a mean-field microkinetic model on optB88-vdW//rev-vdW-DF2 (worse than guessing on published processes) run on two-step (AB) thermal ALD of Rh on single-crystal Rh(111), A = Rh(CH2CHCH2)3, B = N2H4, doses: 10 Pa for 2 s then 100 Pa for 10 s, with 5 s purges (remark: this model missed its lab check; the model has no sink for the precursor's carbon, so any that stays limits growth) finished: ALD window lower temperature limit, 50–400 °C scan = 225 °C
a mean-field microkinetic model on rev-vdW-DF2 (worse than guessing on published processes) run on thermal ALD of Mo on Mo(111) from Mo((CH3)3CN)2(N(CH3)2)2, then O2, then H2, doses: 10 Pa for 2 s then 100 Pa for 10 s then 100 Pa for 10 s, with 5 s purges (remark: this model missed its lab check; the model has no sink for the precursor's carbon, so any that stays limits growth; saturation is unsure, as dense layers rebuild the surface; rests on which adsorbates are assumed to crowd each other; the precursor may go on decomposing, so the real window may end far lower; the film may be impure) finished: ALD window lower temperature limit, 50–400 °C scan = 375 °C
a mean-field microkinetic model on RPBE//rev-vdW-DF2 (worse than guessing on published processes) run on thermal ALD of Co on Co(0001) from Co(CO)3(NO), then H2, doses: 10 Pa for 2 s then 100 Pa for 10 s, with 5 s purges (remark: this model missed its lab check; the model has no sink for the precursor's carbon, so any that stays limits growth) finished: ALD window lower temperature limit, 50–400 °C scan = 225 °C
a mean-field microkinetic model on rev-vdW-DF2 (worse than guessing on published processes) run on thermal ALD of Ru on Ru(0001) using Ru(MeCp)2 followed by O2, doses: 10 Pa for 2 s then 100 Pa for 10 s, with 5 s purges (remark: this model missed its lab check; the model has no sink for the precursor's carbon, so any that stays limits growth; rests on which adsorbates are assumed to crowd each other; the precursor may go on decomposing, so the real window may end far lower; the film may be impure) finished: ALD window lower temperature limit, 50–400 °C scan = 300 °C
a mean-field microkinetic model on optB88-vdW//rev-vdW-DF2 (worse than guessing on published processes) run on thermal ALD, film: MoSi2, starting surface: tetragonal MoSi2(112), Si-terminated, pulse sequence: MoCl4, SiH4, H2, doses: 10 Pa for 2 s then 100 Pa for 10 s then 100 Pa for 10 s, with 5 s purges (remark: this model missed its lab check; some by-products' volatility is assumed; saturation is unsure, as dense layers rebuild the surface; a dose's limit may be the assumed depth at some temperatures) finished: ALD window lower temperature limit, 50–400 °C scan = 350 °C, ALD process window, max. temperature (50–400 °C scanned) = 400 °C
a mean-field microkinetic model on r2SCAN+rVV10//rev-vdW-DF2 (worse than guessing on published processes) run on thermal ALD of TaSi2 on Si-terminated TaSi2(10-12) using TaCl5, SiH4 and H2 in sequence, doses: 10 Pa for 2 s then 100 Pa for 10 s then 100 Pa for 10 s, with 5 s purges (remark: this model missed its lab check; some by-products' volatility is assumed; saturation is unsure, as dense layers rebuild the surface; near this end, may be a numerical spike) finished: ALD window lower temperature limit, 50–400 °C scan = 325 °C, ALD process window, max. temperature (50–400 °C scanned) = 325 °C
a mean-field microkinetic model on rev-vdW-DF2 (worse than guessing on published processes) run on two-step (AB) thermal ALD of Ir on single-crystal Ir(111), A = Ir(CH2CHCH2)3, B = H2O, doses: 10 Pa for 2 s then 100 Pa for 10 s, with 5 s purges (remark: this model missed its lab check; the precursor already loosens a ligand as it lands; the model has no sink for the precursor's carbon, so any that stays limits growth; rests on which adsorbates are assumed to crowd each other; the precursor may go on decomposing, so the real window may end far lower; the film may be impure) finished: ALD window lower temperature limit, 50–400 °C scan = 250 °C
a mean-field microkinetic model on r2SCAN+rVV10//rev-vdW-DF2 (worse than guessing on published processes) run on thermal RhSi ALD (first pulse: Rh(CH2CHCH2)(CO)2, second pulse: SiH3Cl, substrate: Si-terminated RhSi(011), prototype: MnP, axes: b < a < c), doses: 10 Pa for 2 s then 100 Pa for 10 s, with 5 s purges (remark: this model missed its lab check; growth from the precursor alone may be false; the model has no sink for the precursor's carbon, so any that stays limits growth; some by-products' volatility is assumed) finished: ALD window lower temperature limit, 50–400 °C scan = 275 °C